Computed values

Li2SeS (P63mc) was studied in r²SCAN+rVV10, where its formation energy referenced to the P63/mmc phases of LiS and LiSe equals 14.60 meV per atom.